Calculated properties

| Compound | Symmetry | System | Functional | Remark | V_rel (q = 0) [Å3] | Biaxial strain coefficient of the formation energy, (001) plane, tensile strain positive, charge state q = 0 [meV/%] | Strain derivative of the defect formation energy for uniaxial stress along [100] (tensile strain positive), charge state 0, minimum over defect orientations [meV/%] | Strain derivative of the defect formation energy for uniaxial stress along [100] (tensile strain positive), charge state 0, maximum over defect orientations [meV/%] |
|---|---|---|---|---|---|---|---|---|
| 4H-carborundum | P6_3mc | B_C–Vac_C pair, lowest formation energy configuration for each q | HSE06 | not checked against measurements | 3.2 | -49 | -62 | 57 |